DFT results

crystal; space group; case; theory; remark; result
Ti8CN4; P-4m2; -; vdW-DF-C09; -; density of electronic states g(E) within roughly 0.4 eV on either side of the Fermi level 0.534 states/eV per atom
orthorhombic La2Au; Pnma; (001) surface plane, slab thickness = 9.4 Å; HSE03; -; work function Φ 2.49 eV
tetragonal Co3Ag2Cu2; I4mm; (100) surface plane, slab thickness = 6.6 Å; HISS; doubtful: it includes the strain energy of another functional's geometry; specific surface energy 1.11 J m-2
double perovskite Cs2NaSbCl6; -; neutral Sb vacancy (V_Sb), 40-atom cell, μ_i = μ_i(pure element); DFT (PBEsol); -; defect formation energy 5.14 eV
monoclinic Ba2MnO3; C2/c; La incorporated on the Ba sublattice (La_Ba) (site 2 of 2), 1/8 substitution; hybrid DFT (HSE06); "not the ground state; doubtful"; computed max. energy gap near E_F 1.429 eV
CaPt3B; P-6m2; neutral O interstitial, 30-atom cell; DFT (r2SCAN); -; density of electronic states g(E) within roughly 0.4 eV on either side of the Fermi level 0.266 states/eV per atom
rhombohedral HgSiO3; R-3c; -; M08-HX; -; "threshold energy for strong absorption (10 per micrometer) 7.621 eV; 589 nm reflectivity 9.061 %; index of refraction n for 589 nm light 1.861; optical extinction coefficient at a wavelength of 589 nm 0.000; index of refraction n for 193 nm light 2.073; optical extinction coefficient at a wavelength of 193 nm 0.003"
A15 Mo3Ge; Pm-3n; -; DFT (PBEsol); -; density of electronic states g(E) within roughly 0.4 eV on either side of the Fermi level 0.480 states/eV per atom
TaSi7C8; Cm; neutral Si vacancy (site 6 of 7), 32-atom cell, from the pure elements; hybrid DFT (HSE06); doubtful: it includes the strain energy of another functional's geometry; defect formation energy 6.01 eV
orthorhombic Cs2TlSb; Imm2; -; DFT (PBEsol); without LO-TO splitting; maximum zone-center phonon frequency (no LO-TO splitting) 119 cm-1
trigonal Pd2Ag7; P-31m; (10-10) surface plane, slab thickness = 4.3 Å; DFT (r2SCAN); doubtful; work function Φ 4.29 eV
monoclinic strontium mononitride (SrN); C2/m; -; optB88-vdW; doubtful: it includes the strain energy of another functional's geometry; heat of formation -0.98 eV atom⁻¹
tetragonal HfRuNiSi2; I-4m2; -; MACE-MPA-0 (machine-learned potential); -; B_0 193 GPa
InGa4Bi; P6/mmm; (11-20) surface, 11.8 Å film; DFT (r2SCAN); -; work function Φ 4.21 eV
hexagonal LaRuZn; P-62m; (10-10) surface plane, slab thickness = 6.0 Å; DFT (PBEsol); -; specific surface energy 1.25 J m-2
monoclinic PtAg3; C2/m; (010) surface plane, slab thickness = 7.1 Å; r2SCAN+SOC; -; density of electronic states g(E) within roughly 0.2 eV on either side of the Fermi level 0.286 states/eV per atom
orthorhombic SrMgZn2F8; Cmmm; (010) surface plane, slab thickness = 3.5 Å; HSEsol; -; electron affinity 2.57 eV
tetragonal YTi2Co2; I4/mmm; (100) surface plane, slab thickness = 8.2 Å; DFT (r2SCAN); -; specific surface energy 1.94 J m-2
cubic NbCr; Pm-3m; neutral Cr-on-Nb antisite defect (Cr_Nb), calculated in a cell of 32 atoms; DFT (LDA); -; density of electronic states g(E) within roughly 0.4 eV on either side of the Fermi level 0.994 states/eV per atom
orthorhombic Mg3Ga2Al; Ibam; (010) surface plane, slab thickness = 21.3 Å; hybrid DFT (HSE06); doubtful; density of electronic states g(E) within roughly 0.2 eV on either side of the Fermi level 0.269 states/eV per atom
Ta5Nb4Pt; P4/mmm; -; PET-OMat-S (machine-learned potential); -; frequency of the lowest Γ-point optical mode (negative values denote imaginary frequencies) 32.13 cm-1
orthorhombic Nb4Mo3Rh; Pmmm; -; rev-vdW-DF2; -; density of electronic states g(E) within roughly 0.4 eV on either side of the Fermi level 0.688 states/eV per atom
orthorhombic InAlS2Se; Cmc21; -; GW (G0W0 from PBE); -; computed energy band gap 2.76 eV
cubic K2LaO6I; Fm-3m; neutral I vacancy (V_I), calculated in a cell of 40 atoms; DFT (r2SCAN); -; "average outward breathing displacement of the defect's nearest neighbours 0.438 angstrom; maximum host-atom displacement 0.438 angstrom"
BaBi2O4; C2/m; -; rev-vdW-DF2; -; average distance from Bi to its 4 nearest neighbors 2.223 angstrom
rhombohedral Nb2Cr3Al; R-3m; neutral Nb vacancy (V_Nb), 24-atom cell, μ_i = μ_i(pure element); DFT (r2SCAN); -; defect formation energy 4.98 eV
double perovskite strontium aluminum tantalate; -; Lu incorporated on the Sr sublattice (Lu_Sr), 1/8 substitution; DFT (PBEsol); -; substitutional energy 1.85 eV
ScPt2Si; Cmcm; (010) surface, 4.9 Å film; DFT (r2SCAN); -; work function Φ 3.86 eV
V3Cr4W; Im-3m; -; DFT (r2SCAN); -; volume 12.6 A^3/atom
rhombohedral Na2TlBiI6; R3; neutral I vacancy (V_I) (site 2 of 2), 30-atom cell, μ_i = μ_i(pure element); DFT (PBEsol); doubtful: it includes the strain energy of another functional's geometry; defect formation energy 1.97 eV
tetragonal V5MoMn4; P4/mmm; (101) surface plane, slab thickness = 8.5 Å; DFT (r2SCAN); -; density of electronic states g(E) within roughly 0.2 eV on either side of the Fermi level 0.771 states/eV per atom
ilmenite-type zinc metagermanate; -; Se incorporated on the Zn sublattice (Se_Zn), 1/8 substitution; hybrid DFT (HSE06); doubtful; computed max. energy gap near E_F 2.266 eV